clean GaN(10-10) surface, ordered monolayer of the carboxylic acid C12H24O2 (R-COOH → RCOO* + H*, R = undecyl, H* on a surface anion), grafting density 3.04 molecules/nm², 1 per simulation cell
functional: optB88-vdW on rev-vdW-DF2 geometries
remark: this kind of calculation missed its lab check; such changes were mostly too negative
change in work function on coating (the step in the vacuum level, with no band bending): -1.16 eV

Zr substituting for one Pd atom in the first layer of the Pd(100) surface
functional: rev-vdW-DF2
remark: this method missed its lab check on pure metals
substitution energy (Zr taken from solid Zr, Pd returned to solid Pd): -3.33 eV
segregation energy (from the like site 3.9 Å deep, negative if this site is favored): 0.63 eV

atomic F adsorbed on Ru/Si-terminated CsCl-type RuSi(110) precovered with 14.4 Ru per nm², slab area 0.97 × 10⁻¹⁴ cm² per cell
functional: r²SCAN+rVV10//rev-vdW-DF2
remark: the same calculation in rev-vdW-DF2 missed its lab check on clean surfaces; the surface itself rearranges; the program warned about an electronic state
adsorption energy (negative if bound): -4.97 eV
change in adsorption energy from the clean surface (positive if weaker): -0.46 eV

glassy phosphosilicate network of composition Si32P4O74 with 0.125 P atoms per Si, reaction P=O + H2 → P(H)-OH of one molecule with one P=O bond, attack on P at one representative 1.45 Å double bond whose O is attached to 1 P, with P–O distances of 1.45, 1.55, 1.58 and 1.58 Å around the attacked atom
functional: transition-state theory on r²SCAN+rVV10
remark: not checked against measurements; the glass is a bond-switching model; no tunnelling or back reaction
log10 of the prefactor in s⁻¹ (including the zero-point term, 900 °C): 10.5

amorphous HfO2 film on amorphous InGaZn4O7, O atom (bonded to 3 Zn at 1.98 to 2.01 Å and 1 In at 2.22 Å; 3.4 Å from the defect's centre; 3.3 Å into the amorphous InGaZn4O7 from the interface) at an O vacancy with added N (charge -1; 0.9 Å into the amorphous InGaZn4O7 from the interface) in a stack
functional: r²SCAN ΔSCF on HSE06 geometries
remark: atoms' shifts narrowly missed their lab check; one small model of the interface
core-level O 1s binding-energy shift (relative to the mean line inside the amorphous InGaZn4O7 without the defect): -0.24 eV

reaction Hf(N(CH3)2)(Cp)* → Hf(Cp)* + N(CH3)2* on Hf/N-terminated HfN(100)
functional: harmonic transition-state theory on RPBE//rev-vdW-DF2
log10 of the forward rate constant in s⁻¹ (200 °C): -3.1
log10 of the forward rate constant in s⁻¹ (300 °C): -0.3
log10 of the forward rate constant in s⁻¹ (400 °C): 1.7
log10 of the backward rate constant in s⁻¹ (300 °C, per site at unit coverages): 1.9

ordered Hf0.5Zr0.5O2 [Pc, No. 7], nearest-neighbor W_Hf–Si_Hf pair, polar orthorhombic phase, Hf and Zr in alternate (001) planes, charge +1, spin 1/2, about C1 symmetry, nucleus: W with 7 O at 1.87 to 2.36 Å, part of the defect and with the most spin
functional: DD-PBE0 on HSE06 geometries
remark: transition-metal guests' couplings missed their lab check; the orbital term is left out, and may be large; the isotropic part lacks core polarization
axial ¹⁸³W hyperfine coupling b (A∥ = a + 2b): -35.8 MHz

tetragonal Nb4N3 [I4/mmm, No. 139], vacancy-mediated migration of platinum, Nb-site substitutional–vacancy pair, vacancy also on the Nb site
functional: RPBE on r²SCAN geometries
remark: not checked against measurements
solute-vacancy binding energy (positive if they attract): 0.64 eV

NH4⁺-assisted Si–N cleavage by aqueous HF2⁻ in the Si(CH3)2(NH2)-NHSiH3 model of SiCN, associative route in 1 M pre-associated etchant with 3 extra explicit solvent waters
functional: PBE0-D3(BJ)/SMD//B3LYP-D4
remark: this method missed its lab check; probably overstates the barrier, as another protonated group would leave first; ωB97M-V's Si-N barriers are far below those from measured etch rates
Gibbs energy barrier at 25 °C (largest rise from the reactants or any minimum reached first): 32.9 kJ/mol
log10 of the Eyring rate per bond in s⁻¹ (25 °C, 1 mol/L of preassociated etchant): 7.0

bare Mo(110) surface, band of the symmetric C-H stretch of CH3 bonded to In (one mode per cell) at the reacting site after the step InMe3 → InMe2* + Me*, computational cell 1.1 nm² in area
functional: DFT-PBEsol
remark: the product may have lower forms
mean length of the stretching bonds: 1.100 Å

the reaction CH2CN* → CHCN* + H* on Co/Si-terminated CoSi2(110)
functional: harmonic transition-state theory on rev-vdW-DF2
remark: this method missed its lab check on barriers
log10 of the forward rate constant in s⁻¹ (200 °C): 7.5
log10 of the forward rate constant in s⁻¹ (300 °C): 8.5
log10 of the forward rate constant in s⁻¹ (400 °C): 9.2
log10 of the backward rate constant in s⁻¹ (300 °C, per site at unit coverages): 8.6

amorphous In-Ga-Zn oxide (In:Ga:Zn = 2:1:2), O atom (bonded to 2 In, 1 Ga and 1 Zn; 2.67 Å from the defect) at an O vacancy (charge +2; the missing O was bonded to 2 In and 1 Zn; nearest metals In at 2.3 Å, Zn at 2.6 Å, Zn at 2.8 Å, In at 2.9 Å and Zn at 3.2 Å)
functional: DFT-r2SCAN
remark: not checked against measurements; a learned potential made the glass; without the cell's charged background, about 0.2 eV higher per unit of positive charge; with the core hole its sign may differ
initial-state O 1s binding-energy shift (relative to its element's mean in the defect-free film): 0.85 eV
initial-state O 1s binding-energy shift (relative to the same atom without the defect): 0.52 eV